DFT results

Q: What does r²SCAN give for interstitial F in Nb (Im-3m) (most stable site, F next to 6 Nb)?
A: The shortest F-Nb distance is 2.12 Å and the distance of F from the nearest ideal Nb site is 1.66 Å.